DFT results

compound & symmetry & case & functional & maximum long-time d-shell magnetic moment in the paramagnetic phase [μB] & largest instantaneous d-shell moment m$_{inst}$ [μB] \\
\hline
tantalum iron boride (Ta$_2$FeB$_2$) & P4/mbm & neutral V$_{\mathrm{B}}$, supercell of 30 atoms & PBEsol+DMFT & 1.271 & 2.023 \\